{"compound": "HfZn₄Zr", "system": "thin film exposing the (100) face, about 8 Å thick ({11-20} on the underlying hexagonal axes), with Cd for the outermost Zn", "method": "HSE06", "computed E_gap [eV]": 0.0}
{"compound": "B₂Ru", "system": "thin film exposing the (100) face, about 10 Å thick, with Fe for the outermost Ru", "method": "PBEsol", "computed E_gap [eV]": 0.0}